Task: estimate the DFT (r2SCAN) result for Zr₅CuGe₃ (P6₃/mcm, hexagonal).
Answer: atomic volume 19 A^3/atom

Task: estimate the r2SCAN+U result for VO (P3m1).
Answer: largest local moment 2.18 μB, saturation magnetization 0.00 T and energy by which FM order is favored over the best competing order -313.1 meV per magnetic atom